Calculated properties

Calculations on Pt2Mo-type Ni2V (+1.6% (010) biaxial strain, out-of-plane dimension fixed) with MACE-MPA-0 (machine-learned potential) yield a strain energy of 7.696 meV per atom and a mean in-plane normal stress in the tension-positive convention of 6.356 GPa.
Calculations on In2TeS (space group Pmn21) (+2% uniaxial strain along [001]) with DFT-PBEsol (remark: doubtful: it relaxed to a cell whose proportions differ from the given one's by over 8%) yield a V/N of 27.3 Å³/atom.
Calculations on InAl2NP2 (space group I-4m2) with DFT-PBEsol yield an electron band mass of 0.08 m₀.
Calculations on HfSe2Te2Zr (space group #10) with rVV10 (remark: without LO-TO splitting) yield a highest Γ-point phonon frequency of 214 1/cm.
With MACE-MPA-0 (machine-learned potential), we obtain for GePb3S4 (space group #38) (remark: without LO-TO splitting) a highest Γ-point phonon frequency of 270 1/cm.
Calculations on C2Fe2La (space group #139) (under biaxial strain of +1.5% in the (001) plane) with DFT (LDA) yield a N(E) within ~0.2 eV of E_F of 0.655 states/eV per atom.
Calculations on rhombohedral Bi2Se3 (space group R-3m) (+2.4% uniaxial strain along [11-20]) with optB88-vdW yield a strain energy of 2.919 meV per atom and an axial stress under uniaxial loading (tensile positive) of 1.337 GPa.
With DFT (LDA), we obtain for AsCd2P3Si2 (space group #5) an electron band mass of 0.33 m₀.